First-principles data

Formula & Space group & Method & Result & measured \\
\hline
Rb4Ge(P2S6)2 & C2/c & r²SCANh & unit-cell parameter a 12.490 Å; lattice constant b 8.181 Å; c lattice constant 23.816 Å; beta 100.96 deg & - \\
rocksalt thorium monocarbide & Fm$\bar{3}$m & HSE06+D3 & unit-cell parameter a 5.293 Å & a = 5.338 Å (NaCl type) \\